{"compound": "Cu3AuSn6", "space_group": "R-3m", "method": "PET-OMat-S (machine-learned potential)", "second-order elastic constant C44 [GPa]": 22.48, "Poisson's ratio (Hill)": 0.366, "polycrystalline longitudinal elastic wave velocity vl [km/s]": 3.359, "S-wave velocity of the polycrystalline material [km/s]": 1.544, "Debye temperature derived from elastic moduli [K]": 184.2}
{"compound": "monoclinic Ni5Ge", "space_group": "C2/m", "system": "biaxially strained by +1% in the (100) plane", "method": "PBEsol", "atomic volume [Å3/atom]": 10.9}